DFT results

Y3Ag3TeS8 (space group R-3m) | r2SCAN meta-GGA | √⟨u_c²⟩ of S at 298 K 0.118 Å | rms displacement of S perpendicular to c at 298 K 0.113 Å